Simulation summary

compound & space group & case & method & remark & D(E) averaged from about 0.2 eV below to about 0.2 eV above E_F [states/eV per atom] \\
\hline
orthorhombic TiAu2Zn2(010) surface & Cmcm, no. 63 & 8.6 Å film & HSE06 hybrid DFT & - & 0.513 \\
tetragonal V2Sn(100) surface & I4/mmm, no. 139 & 6.5 Å film & mBEEF & doubtful & 0.907 \\